Crystal  Case  Theory  Remark  Result
amorphous SiO2 with 4.1×10¹⁴ OH/cm²  reaction O-[C8H11O2Si]* + HfCl4 → O-HfCl3* + [C8H11O2Si]Cl at a full inhibitor layer of trimethoxy(phenyl)silane (bound by SiPh(OMe)3 + H* → SiC8H11O2* + CH4O; 2.1 per nm²), less one molecule per cell,, 1.45 nm² cell  ωB97M-V//r²SCAN+rVV10  not checked against measurements; one patch of a glass that a learned potential made; the reference layer relaxed to a lower form; the slab has a lower form  ΔE‡ relative to the separated reactants 0.89 eV; energy barrier with respect to the adsorbed state 2.34 eV; energy change of reaction from isolated reactants to adsorbed products 0.01 eV; overall energy change of reaction from isolated reactants to isolated products 1.24 eV
amorphous Si3N4 with 4.3×10¹⁴ cm⁻² NH2 and 4.3×10¹⁴ cm⁻² NH  reaction Ru(tmm)(CO)3 → Ru(tmm)(CO)2* + CO (Ru(tmm)(CO)3 = tricarbonyl(trimethylenemethane)ruthenium) at a full inhibitor layer of hexafluoroacetylacetone (enol) (bound by Hhfac + NH2* → C5HO2F6* + NH3; 1.7 per nm²), less one molecule per cell,, 1.16 nm² cell  optB88-vdW//r²SCAN+rVV10  not checked against measurements; an unconfirmed saddle; its edge-sharing tetrahedra may be unusually reactive; one patch of a glass that a learned potential made; the slab has a lower form  ΔE‡ relative to the separated reactants 0.88 eV; energy barrier with respect to the adsorbed state 1.82 eV; inhibitor-induced shift in transition-state energy (inhibited minus uninhibited surface, each at its best site) 0.17 eV
amorphous Al2O3 with 7.2×10¹⁴ OH/cm²  reaction O-[C4H12NSi]* + AlMe3 → O-AlMe2* + [C4H12NSi]Me (AlMe3 = trimethylaluminium) at a full inhibitor layer of bis(dimethylamino)dimethylsilane (bound by SiMe2(NMe2)2 + H* → SiC4H12N* + C2H7N; 1.8 per nm²), 1.11 nm² cell  rev-vdW-DF2//r²SCAN+rVV10  not checked against measurements; from a constrained structure, not a true saddle; one patch of a glass that a learned potential made; the slab has a lower form  ΔE‡ relative to the separated reactants 0.47 eV; energy barrier with respect to the adsorbed state 1.94 eV
clean Ru(0001) surface  reaction Ru(EtCp)(NC4H4) → Ru(EtCp)* + NC4H4* (Ru(EtCp)(NC4H4) = (ethylcyclopentadienyl)(pyrrolyl)ruthenium), 1.01 nm² cell  optB88-vdW//r²SCAN+rVV10  r2SCAN+rVV10 missed its lab check on barriers; a higher saddle may lie on the way; crowded by its periodic images  ΔE‡ relative to the separated reactants -3.15 eV